First-principles data

crystal  space group  theory  remark  highest phonon wavenumber at q = 0 (without LO–TO splitting) [cm⁻¹]
Cs2CdSnCl6  P4/mmm  PBEsol  without LO-TO splitting  232